First-principles data

PBEsol gives In_{Ag} in Mg13Ag2 in P-1, #2 (1 in every 6 substituted) a density of states within about 0.4 eV of the Fermi level of 0.370 states/eV per atom. HSE06 predicts that He_{i}^0 in Y8PTe4Se3 in R-3m, #166 (supercell size: 32 atoms) has a density of states within about 0.4 eV of the Fermi level of 0.314 states/eV per atom. PBEsol predicts that Ti_{Pt}^0 in TiPt2Ga in Pmmn, #59 (pure-element reservoirs, 32-atom supercell) has a formation energy of 0.76 eV. PET-OMat-S (machine-learned potential) predicts that the (100) facet of strontium orthovanadate in C2, #5 (d_slab = 4.4 Å) has a surface energy of 0.72 J/m². LDA gives a neutral Se vacancy (site 5 of 6) in CdHg2Zn3Se6 in Pmm2 (24-atom cell) a computed widest gap near the Fermi level of 0.803 eV and a computed gap between filled and empty levels of 0.803 eV. HSE06 predicts that Sb_{Nb} in body-centered cubic columbium (1 in every 54 substituted) (remark: doubtful) has a substitution energy of -1.41 eV. HISS gives the (100) facet of Cs2NiBr5 in I4mm, #107 (d_slab = 18.8 Å) a computed band gap of 1.12 eV. AM05 gives a neutral In-on-Ga antisite (site 2 of 2) in In3Ga2Al2P7 in R3m (42-atom cell, from the pure elements) (remark: doubtful: it includes the strain energy of another functional's geometry) a formation energy of 0.27 eV. HSE06 gives Sr substituting for Pb (site 3 of 3) in Pb3HfZr2O9 in P3m1 (1 in 9) a substitution energy of -4.18 eV. HSE06 gives a neutral N vacancy in TaWCN in P-6m2 (32-atom cell, from the pure elements) (remark: doubtful: it includes the strain energy of another functional's geometry) a formation energy of 4.02 eV. r2SCAN predicts that As_{Si} (site 1 of 3) in Fe4TiSi3 in P4/mmm, #123 (1 in every 12 substituted) has a computed gap between filled and empty levels of 0.000 eV. rev-vdW-DF2 predicts that the (110) facet of Sr2Ir in Fm-3m, #225 (d_slab = 7.6 Å) has a density of states within about 0.2 eV of the Fermi level of 0.847 states/eV per atom.